Computed values

Q: What does r2SCAN+rVV10 give for Co2(CO3)Br2 in C2?
A: The formation energy per atom is -1.02 eV atom⁻¹.

Task: estimate the r2SCAN+rVV10 result for Tl3(SO4)F in Fm-3m.
Answer: volume per atom 18.6 A^3/atom

Task: estimate the r2SCAN+rVV10 result for NaCo2RuO6 in R-3.
Answer: maximum local magnetic moment 1.52 μB, magnetic polarization J 0.00 T and E(lowest non-FM order) − E(FM) -1 meV per magnetic atom

Q: What does r²SCAN give for monoclinic KBe2H5 in C2 (ISPIN = 1)?
A: The formation energy per atom is -0.23 eV atom⁻¹.